Simulation summary

diffusion of the O vacancy along the (01-12) twin boundary in corundum Al2O3, net charge 0 e / DFT-HSE06 (remark: not checked against measurements; not relaxed in its magnetic state) / segregation energy from the same defect in bulk Al2O3 (negative if bound): -0.13 eV